| formula | method | remark | nearest-neighbour Ta_ads–N_surf distance [Å] | nearest-neighbour distance from adsorbate Ta to surface Ta [Å] | nearest-neighbour C_ads–Ta_surf distance [Å] | maximum Ta-C bond length within the adsorbate [Å] | maximum C-H bond length within the adsorbate [Å] |
|---|---|---|---|---|---|---|---|
| Ta(CH2)(CH3)* on the N-terminated ε-TaN(10-11) surface | rev-vdW-DF2 | some starts fell apart, so it may be short-lived | 1.99 | 2.79 | 2.32 | 2.32 | 1.12 |